First-principles data

r2SCAN+rVV10 with HSE06 band edges run on strontium bismuth tantalate (100) (Cmc2_1)/magnesium sulfide (100) (Fm-3m) finished: Ev(SrBi2Ta2O9) - Ev(MgS) = -1.10 eV, Ec(SrBi2Ta2O9) - Ec(MgS) = -1.20 eV
r2SCAN+rVV10 with HSE06 band edges run on tin selenide (010) (Cmcm)/Ba2PdF6(100) (Cmce) finished: Ev(SnSe) - Ev(Ba2PdF6) = 3.02 eV, Ec(SnSe) - Ec(Ba2PdF6) = -0.517 eV